r2SCAN+U run on Au3Cr2F12 [P-31m] finished: net magnetic moment = 0.18 μB/atom
r2SCAN meta-GGA run on Co2H3 [C2/m] finished: density = 6.61 g/cm³, energy above competing phases = 148 meV/atom, cohesive energy = 3.15 eV/atom
r2SCAN+D4 run on Ti6O3Te4I2 [Immm] finished: net magnetic moment = 0.01 μB/atom
r2SCAN meta-GGA run on ScMo2N4 [Pnnm] finished: net magnetic moment = 0.00 μB/atom